orthorhombic MnSe [#38], As$_{Se}$ (5-fold site), 1 of 12 replaced; DFT (LDA) (remark: doubtful: it includes the strain energy of another functional's geometry); substitution energy 1.15 eV
Fe3Co [P4/nmm], (100) surface, 4.2 Å film; hybrid DFT (HSE06); net moment 2.83 μB/atom
orthorhombic In$_{4}$AlP$_{3}$As$_{2}$ [#44], neutral Al$_{As}$, 30-atom cell, μ$_{i}$ = μ$_{i}$(pure element); PET-OMat-S (machine-learned potential); defect formation energy 2.52 eV
orthorhombic Hf$_{4}$PdCu [#65]; r²SCAN+D3(BJ)-ATM; density of states within about 0.4 eV of the Fermi level 0.591 states/eV per atom
tetragonal TaPO$_{5}$ [#129], neutral V$_{Ta}$, 28-atom cell, μ$_{i}$ = μ$_{i}$(pure element); MACE-MPA-0 (machine-learned potential); defect formation energy 18.30 eV
HgTe [F-43m], Fe substituting for Hg, 1 in 16; DFT (r2SCAN) (remark: doubtful); substitution energy 0.61 eV
Rb2PdF6 [Fm-3m], (111) surface, 14.8 Å film; BEEF-vdW; ionization energy 7.28 eV
trigonal ZrNb$_{3}$Al$_{2}$C$_{2}$ (11$\bar{2}$0) surface [#156], film thickness 6.3 Å; DFT (r2SCAN); mean distance to the nearest neighbour 2.249 Å; distance between the film's outermost nuclei 5.034 Å; shortest distance between two atoms 2.023 Å
triclinic MgMo$_{3}$S$_{4}$ [#2], Se$_{S}$ (site 3 of 4), 1 of 16 replaced; DFT (r2SCAN); lattice constant a 6.582 Å; lattice constant b 6.631 Å; lattice constant c 6.729 Å; mean distance from the doped site to its 6 nearest neighbours 2.724 Å; change in volume per atom 0.804 %
monoclinic Ge$_{2}$Si$_{3}$C$_{2}$ [#8], neutral V$_{Ge}$ (site 3 of 4), 42-atom cell, μ$_{i}$ = μ$_{i}$(pure element); hybrid DFT (HSE06) (remark: doubtful: it includes the strain energy of another functional's geometry); defect formation energy 4.90 eV
trigonal Al$_{2}$Si$_{2}$P$_{3}$Br$_{3}$ [#157], nanosheet, 2L; HSE06+D3; cleavage energy 0.16 J/m2
tetragonal VNi$_{8}$ (110) surface [#139], film thickness 10.4 Å; DFT (PBEsol); surface energy 2.57 J/m2
rhombohedral RbCaCl$_{3}$ (11$\bar{2}$0) surface [#161], film thickness 15.1 Å; DFT (r2SCAN); surface energy 0.30 J/m2
tetragonal MgInSnBi (110) surface [#99], film thickness 9.7 Å; DFT (r2SCAN) (remark: doubtful: the cells may differ in a second way, such as a distortion that only some of them made, so their differences needn't come from the stated change); work function 4.13 eV
trigonal KGeO$_{6}$I (11$\bar{2}$0) surface [#149], film thickness 5.0 Å; hybrid DFT (HSE06); electron affinity 4.03 eV
Pd4Ni5 [I4/mmm]; hybrid DFT (HSE06); net moment 0.58 μB/atom
tetragonal Sc$_{2}$Rh$_{4}$Pt$_{2}$B [#139], Al$_{B}$, 1 of 4 replaced; DFT (r2SCAN); lattice constant a 5.742 Å; lattice constant c 8.059 Å; mean distance from the doped site to its 6 nearest neighbours 2.278 Å; change in volume per atom 2.921 %
Fe5Pt2PdNi2 [Pmmm], (110) surface, 6.4 Å film; HSE12s; computed band gap 0.00 eV
tetragonal PrY$_{3}$Cu$_{8}$P$_{8}$ [#107]; DFT (PBEsol); computed band gap 0.00 eV
rhombohedral Na$_{2}$SrPbCl$_{6}$ [#146], neutral Na$_{Sr}$, supercell of 40 atoms; DFT (PBEsol); net spin moment of the cell 0.999 μB; largest spin moment on one atom 0.074 μB
tetragonal BeAg2GeS4 [I-4]; hybrid DFT (HSE06); lattice constant a 5.674 Å; lattice constant c 9.878 Å
GaSb, Ag$_{Ga}$, 1 of 16 replaced; DFT (r2SCAN); lattice constant a 6.132 Å; mean distance from the doped site to its 4 nearest neighbours 2.666 Å; change in volume per atom 0.100 %
NpCo2 [Fd-3m], Au substituting for Co, 1 in 16; DFT (PBEsol); density of states within about 0.4 eV of the Fermi level 2.088 states/eV per atom; largest spin moment on one atom 2.552 μB
hexagonal Hf$_{5}$Sn$_{3}$ [#193], neutral B$_{i}$, supercell of 32 atoms; BEEF-vdW; density of states within about 0.4 eV of the Fermi level 0.602 states/eV per atom